Cs2TiTe3O12 (space group R-3m) by hybrid DFT (HSE06) => calculated direct gap E_g^dir 3.65 eV
LaCoSi3 (space group I4mm) by r2SCAN+rVV10 => average volume per atom 17 Å³/atom